First-principles data

r2SCAN run on M'-LuO4Ta finished: hole conductivity effective mass (directional harmonic mean) = 2.019 m₀
TASK run on Ga4Al2AsSb5 (C2) finished: hole conductivity effective mass (directional harmonic mean) = 0.168 m₀
MS1 run on C2N2Se2Sn (P-1), 1 GPa (remark: doubtful) finished: hole conductivity effective mass (directional harmonic mean) = 0.570 m₀
SCAN+rVV10 run on SrCdSSe (R3m) finished: hole conductivity effective mass (directional harmonic mean) = 0.557 m₀
GLLB-SC run on MgSSe2Te3Zn5 (Pm) finished: hole conductivity effective mass (directional harmonic mean) = 0.293 m₀
HLE16 run on Ag2C2N2SSe (Pm) finished: hole conductivity effective mass (directional harmonic mean) = 0.963 m₀
SCAN run on GaAlBAs3 (Cm) finished: hole conductivity effective mass (directional harmonic mean) = 0.193 m₀
PBEsol run on KAgGaBO4 (I-4) (remark: doubtful) finished: hole conductivity effective mass (directional harmonic mean) = 1.775 m₀
mBJ run on KRhSe2 (R-3m), +1% uniaxial deformation along [0001] finished: hole conductivity effective mass (directional harmonic mean) = 1.472 m₀
MS1 run on C14H8O2 (P21/c), 0.5 GPa (remark: doubtful) finished: hole conductivity effective mass (directional harmonic mean) = 2.526 m₀
r2SCAN+D3(BJ)-ATM run on Cd2O3Te2Zn3 (P1) finished: hole conductivity effective mass (directional harmonic mean) = 0.856 m₀
PBEsol run on Ga3Ge2O14Sr3Ta (P321), biaxially strained by +3% in the (0001) plane, cell otherwise fixed (remark: doubtful) finished: hole conductivity effective mass (directional harmonic mean) = 3.087 m₀